{"compound": "CuCoScF7", "space_group": "P-1, #2", "method": "r²SCAN+U", "total magnetic moment per atom [μB/atom]": 0.0}
{"compound": "AlO(NO3)", "space_group": "Cmcm, #63", "method": "r²SCAN+rVV10", "total magnetic moment per atom [μB/atom]": 0.0}
{"compound": "Ge5Se4S", "space_group": "Cmcm", "method": "r²SCAN+rVV10", "total magnetic moment per atom [μB/atom]": 0.0}
{"compound": "Na3LaBi2Se6", "space_group": "C2/m, #12", "method": "r²SCAN+rVV10", "total magnetic moment per atom [μB/atom]": 0.0}
{"compound": "ScMgPS", "space_group": "Pnma, #62", "method": "r²SCAN+rVV10", "total magnetic moment per atom [μB/atom]": 0.0}
{"compound": "CaIr2O5", "space_group": "P2/m, #10", "method": "r2SCAN", "remark": "the magnetic order is undecided", "total magnetic moment per atom [μB/atom]": 0.0}
{"compound": "Ni2ZrO4", "space_group": "P1, #1", "method": "r²SCAN+U", "total magnetic moment per atom [μB/atom]": 0.2}
{"compound": "Li6Ag4Mg5Si5S20", "space_group": "Pc", "method": "r²SCANh", "total magnetic moment per atom [μB/atom]": 0.0}
{"compound": "Cs3Sm7Te12", "space_group": "Pmn21, #31", "method": "HSEsol", "remark": "4f moments left out", "total magnetic moment per atom [μB/atom]": 0.0}
{"compound": "TmWO3(PO4)", "space_group": "P21/c, #14", "method": "r²SCAN+rVV10", "remark": "4f moments left out", "total magnetic moment per atom [μB/atom]": 0.0}
{"compound": "InO", "space_group": "I4/mmm", "method": "r²SCAN+U", "total magnetic moment per atom [μB/atom]": 0.0}
{"compound": "Cu5C2S", "space_group": "P63mc", "method": "r2SCAN", "total magnetic moment per atom [μB/atom]": 0.0}